Simulation summary

At the r²SCAN+D3(BJ) level, a (100) slab of AlGa2NP2 (I-4m2, no. 119) (film thickness 5.5 Å) shows a surface energy γ of 1.22 J m⁻².
According to EAM (force field), a (100) slab of Ni4Pd3Pt (I4/mmm, no. 139) (film thickness 9.4 Å) has a surface energy γ of 1.83 J m⁻².
At the MS-PBEl level, a (11-20) slab of BeHSbSr (P3m1, no. 156) (film thickness 4.2 Å) (remark: doubtful: it includes the strain energy of another functional's geometry) shows a surface energy γ of 0.62 J m⁻².
According to HSE12s+SOC, the (101) surface of V5W4Ru (P4/mmm) (8.9 Å film) (remark: doubtful: it includes the strain energy of another functional's geometry) has a surface energy γ of 3.76 J m⁻².
At the HISS level, the (11-20) surface of SrSn2Te3 (P-3m1) (6.8 Å film) (remark: doubtful: it includes the strain energy of another functional's geometry) shows a surface energy γ of 0.49 J m⁻².
According to r²SCAN+SOC, a (100) slab of ordered In0.8Ga0.2N (Imm2, no. 44) (film thickness 5.2 Å) has a surface energy γ of 1.60 J m⁻².
At the vdW-DF3-opt1 level, the (110) surface of Mg3Pd2In (P4/mmm) (4.4 Å film) (remark: doubtful: it includes the strain energy of another functional's geometry) shows a surface energy γ of 1.09 J m⁻².
According to AM05, a (110) slab of AlAuTi (I4mm, no. 107) (film thickness 6.2 Å) (remark: doubtful: it includes the strain energy of another functional's geometry) has a surface energy γ of 1.77 J m⁻².
According to HSE06 hybrid DFT, a (110) slab of Hf5InRu4 (P4/mmm, no. 123) (film thickness 9.0 Å) (remark: doubtful: it includes the strain energy of another functional's geometry) has a surface energy γ of 2.20 J m⁻².
According to r2SCAN meta-GGA, a (10-10) slab of α2-trititanium aluminide (film thickness 9.9 Å) has a surface energy γ of 2.22 J m⁻².
According to HSE06 hybrid DFT, a (010) slab of AsCrPd (Pnma, no. 62) (film thickness 3.8 Å) (remark: doubtful: it includes the strain energy of another functional's geometry) has a surface energy γ of 1.04 J m⁻².
At the PET-OMat-S (machine-learned potential) level, the (010) surface of Pd2Cu3Ga8 (Cmmm) (18.4 Å film) shows a surface energy γ of 0.86 J m⁻².
According to r2SCAN meta-GGA, a (101) slab of Mo4W5 (I4/mmm, no. 139) (film thickness 11.9 Å) has a surface energy γ of 3.78 J m⁻².
According to PET-OMat-S (machine-learned potential), a (100) slab of AlPt2 (Pnma, no. 62) (film thickness 8.1 Å) has a surface energy γ of 1.74 J m⁻².
At the HISS level, the (11-20) surface of AuCu5Sn6 (P-31m) (3.6 Å film) (remark: doubtful: it includes the strain energy of another functional's geometry) shows a surface energy γ of 0.65 J m⁻².
According to MACE-MPA-0 (machine-learned potential), the (10-10) surface of Mn3Ga (P63/mmc) (4.4 Å film) (remark: not the ground state) has a surface energy γ of 1.66 J m⁻².
According to HISS+SOC, the (010) surface of CsLiCu2Br4 (I222) (12.5 Å film) (remark: doubtful: it includes the strain energy of another functional's geometry) has a surface energy γ of 0.07 J m⁻².
At the GGA-PBEsol level, a (010) slab of Mg2O7Ta2 (P-1, no. 2) (film thickness 15.4 Å) shows a surface energy γ of 0.89 J m⁻².
At the r²SCAN+SOC level, a (001) slab of Al4BaPt4 (I4/m, no. 87) (film thickness 9.2 Å) shows a surface energy γ of 1.23 J m⁻².
At the r2SCAN meta-GGA level, a (11-20) slab of Ag4Al3 (R3m, no. 160) (film thickness 4.4 Å) shows a surface energy γ of 1.06 J m⁻².
According to HSE06 hybrid DFT, a (110) slab of aluminium vanadate (Cmcm, no. 63) (film thickness 9.1 Å) has a surface energy γ of 1.49 J m⁻².
At the r²SCAN+D4 level, a (100) slab of Cl2Fr4O (I4/mmm, no. 139) (film thickness 11.6 Å) shows a surface energy γ of 0.11 J m⁻².
At the vdW-DF3-opt2 level, the (110) surface of Pd5Cu4 (I4/mmm) (22.7 Å film) (remark: doubtful: it includes the strain energy of another functional's geometry) shows a surface energy γ of 1.83 J m⁻².
According to GGA-PBEsol, a (110) slab of GaHf3N (Cmcm, no. 63) (film thickness 6.4 Å) has a surface energy γ of 2.40 J m⁻².